formula; symmetry; system; theory; remark; result
HfC; Fm-3m; dissolved Ag, rich limits set by the pure elements or spontaneous vacancies, ignoring other compounds; optB86b-vdW on r2SCAN geometries; the same calculation in r2SCAN missed its lab check; "Q (V_C mechanism, equilibrium, Hf-rich, from the most stable site) 3.63 eV; C-rich equilibrium activation enthalpy of diffusion via V_C, with its most stable site as the zero of energy 5.04 eV"
MoC (molybdenum monocarbide); P6̄m2; osmium impurity atoms dissolved, rich limits set by the pure elements or spontaneous vacancies, ignoring other compounds; PBEsol on r2SCAN geometries; "the same calculation in r2SCAN missed its lab check; this route is in doubt"; "Q (V_C mechanism, equilibrium, Mo-rich, from the most stable site) 9.78 eV; C-rich equilibrium activation enthalpy of diffusion via V_C, with its most stable site as the zero of energy 11.13 eV"
ZrC (zirconium(IV) carbide); Fm3̄m; germanium impurity atoms dissolved, rich limits set by the pure elements or spontaneous vacancies, ignoring other compounds; PBEsol on r2SCAN geometries; the same calculation in r2SCAN missed its lab check; "Q (V_C mechanism, equilibrium, Zr-rich, from the most stable site) 2.85 eV; C-rich equilibrium activation enthalpy of diffusion via V_C, with its most stable site as the zero of energy 3.82 eV"
TaC (tantalum(IV) carbide); Fm3̄m; bismuth impurity atoms dissolved, rich limits set by the pure elements or spontaneous vacancies, ignoring other compounds; PBEsol on r2SCAN geometries; "the same calculation in r2SCAN missed its lab check; may not be converged with the cell's size; this route is in doubt"; "Q (V_C mechanism, equilibrium, Ta-rich, from the most stable site) 6.48 eV; C-rich equilibrium activation enthalpy of diffusion via V_C, with its most stable site as the zero of energy 7.76 eV"